- Cd2As3I in C2/c, monoclinic, under biaxial strain of +2% in the (010) plane: r2SCAN meta-GGA hole conductivity effective mass (directional harmonic mean) 0.607 m_e, ΔE vs. the undeformed cell 4.117 meV per atom, direction-averaged in-plane stress σ_ip (positive for tension) 1.310 GPa
- GaAlZn2Ag2Se6 in P1, triclinic, uniaxially strained by -4.5% along [010]: HSE06 hybrid DFT calculated lowest direct band-gap energy E_dir 1.382 eV, hole conductivity effective mass (directional harmonic mean) 0.789 m_e, ΔE vs. the undeformed cell 9.790 meV per atom, σ (uniaxial, tension positive) -2.720 GPa